Calculated properties

| compound | space group | system | theory | result |
|---|---|---|---|---|
| NbIrNi$_4$ | F$\bar{4}$3m | - | DFT-r2SCAN | lattice constant a 6.600 Å; density 12.01 g/cm³; mean distance to the nearest neighbour 2.461 Å; mean distance from Ir to its 16 nearest neighbours 2.766 Å |
| ErHCl | - | 2D sheet, bilayer, parallel stacking, Cl over H | rVV10 | lattice constant a 3.804 Å; height between the outermost atoms 15.25 Å; spacing of the two layers' centres 9.066 Å |